Simulation summary

| Crystal | Space group | System | Method | Remark | Formation energy with the Fermi level at midgap [eV] | Favored charge state for the Fermi level at the gap center [e] |
|---|---|---|---|---|---|---|
| ordered In$_{0.25}$Al$_{0.75}$As | P$\bar{4}$3m, no. 215 | Hf$_{\mathrm{In}}$, an ordered alloy, with the pure elements as reservoirs | r²SCAN with HSE06 band edges | not checked against measurements | 0.34 | 1 |